{"compound": "amorphous HfO2 with 6.7 OH per nm²", "system": "reaction O-H* + GaCl3 → O-GaCl2* + HCl, 1.19 nm² cell, gas at 10 Pa", "method": "transition-state theory on HSE06-D3(BJ)//r2SCAN+rVV10", "remark": "r2SCAN+rVV10 missed its lab check on sticking probabilities; a by-product's leaving isn't counted; a lower path may exist; an upper limit; includes a surface proton's move; one patch of a glass that a learned potential made; the adsorbed product is no minimum; the products lie above the transition state; the saddle covers only an earlier part of the step; with estimated vibrations", "common logarithm of the net per-site reaction rate in s⁻¹ at 150 °C, competition from other reactions ignored": -2.1, "common logarithm of the net per-site reaction rate in s⁻¹ at 250 °C, competition from other reactions ignored": 0.7, "common logarithm of the net per-site reaction rate in s⁻¹ at 350 °C, competition from other reactions ignored": 2.5, "common logarithm of the net per-site reaction rate in s⁻¹ at 450 °C, competition from other reactions ignored": 3.7}
{"compound": "clean TiN(100)", "system": "reaction Ru(cymene)(chd) → Ru(cymene)* + chd* (Ru(cymene)(chd) = (1,3-cyclohexadiene)(p-cymene)ruthenium) at a full inhibitor layer of aniline (bound by aniline → C6H6N* + ½ H2; 4.5 per nm²), 1.78 nm² cell, gas at 10 Pa", "method": "transition-state theory on rev-vdW-DF2//r2SCAN+rVV10", "remark": "not checked against measurements; a surface atom is drawn up, over an unknown barrier; from a constrained structure, not a true saddle; the final products' energy is unknown; with estimated vibrations", "common logarithm of the net per-site reaction rate in s⁻¹ at 150 °C, competition from other reactions ignored": -70.5, "common logarithm of the net per-site reaction rate in s⁻¹ at 250 °C, competition from other reactions ignored": -57.5, "common logarithm of the net per-site reaction rate in s⁻¹ at 350 °C, competition from other reactions ignored": -48.6}